| Compound | Symmetry | System | Method | Remark | Isotropic hyperfine coupling constant of ¹⁷⁷Hf [MHz] | Dipolar ¹⁷⁷Hf hyperfine coupling constant T (A∥ = a_iso + 2T) [MHz] |
|---|---|---|---|---|---|---|
| monoclinic HfO2 | P21/c | Ba on Hf's site next to Ta on Hf's site, charge 0, spin 1/2, about C1 symmetry, nucleus: Hf with 7 O at 1.97 to 2.45 Å, 2.27 Å from the atom with the most spin | PBEsol on HSE06 geometries | this charge is never the stable one; the isotropic part lacks core polarization | -16.2 | -0.38 |